DFT results

| formula | symmetry | system | theory | remark | result | measured |
|---|---|---|---|---|---|---|
| Ge1 Li1 Mn1 | F4̄3m | - | DFT (r2SCAN) | - | formation enthalpy -0.18 eV/atom | - |
| Mg4 Nb2 O9 | P3̄c1 | - | DFT (r2SCAN) | - | calculated VBM–CBM gap 4.16 eV | - |
| Ge1 Mn2 Ru1 | F4̄3m | - | DFT (r2SCAN) | - | mean atomic volume 13.5 Å3/atom | - |
| As2 Ca1 Fe2 | I4/mmm | - | DFT (r2SCAN) | - | site magnetic moment (max.) 2.80 μB; magnetization 0.00 T; absolute spin polarisation at the Fermi level 0.00 %; energy gain of the FM state over the most stable alternative spin configuration -141 meV per magnetic atom | ordered moment = 0.8 μB (for Fe) |
| LaPt2Ge2 | P4/nmm | no spin | DFT (r2SCAN) | - | calculated VBM–CBM gap 0.00 eV | LaPt2Ge2 (P21/c): band gap = 0 eV (a metal, no gap) |
| Ho2 S3 | Pnma | - | HSE06, without spin-orbit coupling | 4f levels left out | calculated absorber band gap in the cell 1.17 eV | Ho2 S3 (monoclinic, P21/m): band gap = 2.58 eV |
| ScGaO3 | P63cm | - | PBE0 | - | magnetic moment 0.00 Bohr magnetons per atom | - |
| Ba2 Ga1 Li1 S4 | P2₁/m | - | r2SCAN+rVV10 | - | shear modulus G 24 GPa; E-modulus 61 GPa | - |
| As1 Cu1 Si1 Ti1 | P4/nmm | - | optB86b-vdW | - | magnetic moment 0.00 Bohr magnetons per atom | - |
| Ge3 Y5(112̄2) | P6₃/mcm | - | DFT (r2SCAN) | - | surface formation energy 1.23 J m⁻² | - |
| K1 Na1 Se3 | Cmc2₁ | - | DFT (r2SCAN) | - | mass per unit volume 3.38 g cm⁻³; energy relative to competing phases 19 meV per atom; cohesive energy of the solid 2.77 eV/atom | - |
| Cs1 Cu1 Se4 Y2 | Cmcm | - | DFT (r2SCAN) | - | bulk modulus 49 GPa | - |
| Y(NO3)3 | R3 | - | DFT (r2SCAN) | - | formation enthalpy -1.01 eV/atom | - |
| GdZnGa | P63/mmc | (10-12) surface | DFT (r2SCAN) | - | workfunction 3.60 eV | - |
| BaInSb | Pnma | - | r2SCAN+rVV10 | - | mass per unit volume 5.73 g cm⁻³; energy relative to competing phases 0 meV per atom; cohesive energy of the solid 3.47 eV/atom; DOS at the Fermi level 0.08 per eV per atom | - |
| Al3 Ni1 Zr2(213̄1) | R3̄m | NSP calculation | DFT (PBEsol) | - | surface formation energy 2.10 J m⁻² | - |